## Al5As3Bi2 in R3m
HSE results
calculated direct gap Eg,dir: 0.538 eV
directional harmonic mean hole mass ⟨1/mh*⟩⁻¹: 0.152 m_0

## Ti-Ru-Al compound TiRuAl2 in F-43m, (001) in-plane biaxial strain of +1.2%
HSE results
calculated direct gap Eg,dir: 0.871 eV

## rubidium yttrium sulfide RbYS2 in P63/mmc, (10-10) in-plane biaxial strain of +2.25%
HSE results
calculated direct gap Eg,dir: 4.024 eV
E(ε) − E(0): 7.637 meV/atom
average in-plane stress (σxx + σyy)/2 (tensile > 0): 1.923 GPa

## RbNaSe in P4/nmm
PBEsol+D3(BJ) results
calculated direct gap Eg,dir: 1.899 eV

## Fr2NaGaCl5F in I4mm, +1.8% shear, axes [110] and [001]
r²SCAN results
calculated direct gap Eg,dir: 3.640 eV

## Ti2SSeTe2 in R3m
HISS results
calculated direct gap Eg,dir: 1.579 eV

## BeCu2GeS4 in I-42m
HSE results
calculated direct gap Eg,dir: 1.798 eV
directional harmonic mean hole mass ⟨1/mh*⟩⁻¹: 0.484 m_0

## ZnS in R3m, on the lattice of ZnSe
DSH results
calculated direct gap Eg,dir: 3.223 eV
measured: unstrained ZnS (β, F-43m): band gap = 3.54 eV (300 K)

## lithium copper oxide Li5CuO4 in C2/m, (100) in-plane biaxial strain of -1%
HSE results
calculated direct gap Eg,dir: 3.179 eV
E(ε) − E(0): 1.038 meV/atom
average in-plane stress (σxx + σyy)/2 (tensile > 0): -1.794 GPa

## Cs2Mg2Si2O7 in P-31m
PBE0 results
calculated direct gap Eg,dir: 6.878 eV

## B2CSe in I-42d, using the B2CS cell parameters
GGA-PBEsol results
calculated direct gap Eg,dir: 0.501 eV

## lead cadmium tin selenide Pb3CdSn2Se6 in Amm2
HSE results
remark: doubtful
calculated direct gap Eg,dir: 1.200 eV